cubic Mo (molybdenum) in Im-3m, no. 229, Br bound to a monovacancy, Br coordinated by 14 Mo by r²SCAN (remark: not checked against measurements; the small cell strains the interstitial, raising its energy) -> interstitial Br–vacancy binding energy without zero-point correction (positive = attractive) 8.23 eV, interstitial Br–vacancy binding energy including zero-point energy (positive = attractive) 8.26 eV